DFT results

| Crystal | Space group | System | Theory | Isotropic hyperfine constant a of the ¹H nucleus [MHz] | ¹H anisotropic hyperfine constant b (A∥ = a + 2b) [MHz] | Site spin magnetisation (Voronoi-cell integration) [electrons] |
|---|---|---|---|---|---|---|
| alpha-quartz SiO2 | P3221 | Mg on Si's site next to interstitial H, charge 0, spin 1/2, about C1 symmetry, nucleus: H with 1 O at 0.97 Å, part of the defect, 2.61 Å from the atom with the most spin | HSE | 0.06 | 2.19 | -0.001 |